Computed values

FeCoP [P4/nmm] was studied in r²SCAN, where its electric field gradient V_zz at P equals -3.13 ×10²¹ V/m² and its P quadrupolar asymmetry parameter η_Q equals 0.00.
Within r²SCAN, Sr3CaNi [Pm-3m] is found to have an electric field gradient V_zz at Sr of -4.95 ×10²¹ V/m², a Sr quadrupolar asymmetry parameter η_Q of 0.00, a modulus of the strontium nuclear quadrupole coupling e²Qq/h of 36.5 MHz, a highest zero-field quadrupole resonance frequency of the Sr nuclei of 6.08 MHz, an electric field gradient V_zz at Ca of 0.00 ×10²¹ V/m² and an electric field gradient V_zz at Ni of 0.00 ×10²¹ V/m².
Within r²SCAN+U, monoclinic Sr2TiF7 [P21/c] is found to have an electric field gradient V_zz at Ti of 8.23 ×10²¹ V/m², a Ti quadrupolar asymmetry parameter η_Q of 0.39, a modulus of the titanium nuclear quadrupole coupling e²Qq/h of 49.1 MHz and a highest zero-field quadrupole resonance frequency of the Ti nuclei of 10.4 MHz.
2H-YCuO2 [P63/mmc] was studied in r²SCAN, where its electric field gradient V_zz at Y equals 11.8 ×10²¹ V/m², its Y quadrupolar asymmetry parameter η_Q equals 0.00, its electric field gradient V_zz at Cu equals -9.05 ×10²¹ V/m², its Cu quadrupolar asymmetry parameter η_Q equals 0.00, its modulus of the copper nuclear quadrupole coupling e²Qq/h equals 48.2 MHz and its highest zero-field quadrupole resonance frequency of the Cu nuclei equals 24.1 MHz.
Within r²SCAN, orthorhombic CaY2S4 [Cmcm] is found to have an electric field gradient V_zz at Ca of 2.91 ×10²¹ V/m², a Ca quadrupolar asymmetry parameter η_Q of 0.44, a modulus of the calcium nuclear quadrupole coupling e²Qq/h of 2.87 MHz, a highest zero-field quadrupole resonance frequency of the Ca nuclei of 0.603 MHz, an electric field gradient V_zz at Y of -3.04 ×10²¹ V/m² and an Y quadrupolar asymmetry parameter η_Q of 0.33.
Within r²SCAN, tetragonal BaAuAl [P4/nmm] is found to have an electric field gradient V_zz at Ba of 4.19 ×10²¹ V/m², a Ba quadrupolar asymmetry parameter η_Q of 0.00, a modulus of the barium nuclear quadrupole coupling e²Qq/h of 23.9 MHz, a highest zero-field quadrupole resonance frequency of the Ba nuclei of 11.9 MHz, an electric field gradient V_zz at Al of -0.68 ×10²¹ V/m² and an Al quadrupolar asymmetry parameter η_Q of 0.00.
Within r²SCAN, hexagonal Sc3CoIn3Sn2 [P-62m] is found to have an electric field gradient V_zz at Sc of -0.78 ×10²¹ V/m², a Sc quadrupolar asymmetry parameter η_Q of 0.10, a modulus of the scandium nuclear quadrupole coupling e²Qq/h of 4.15 MHz, a highest zero-field quadrupole resonance frequency of the Sc nuclei of 0.889 MHz, an electric field gradient V_zz at Co of 4.09 ×10²¹ V/m² and a Co quadrupolar asymmetry parameter η_Q of 0.00.
tetragonal TaPd5Al4 [P4/mmm] was studied in r²SCAN, where its electric field gradient V_zz at Ta equals 3.80 ×10²¹ V/m², its Ta quadrupolar asymmetry parameter η_Q equals 0.00, its modulus of the tantalum nuclear quadrupole coupling e²Qq/h equals 292 MHz and its highest zero-field quadrupole resonance frequency of the Ta nuclei equals 62.5 MHz.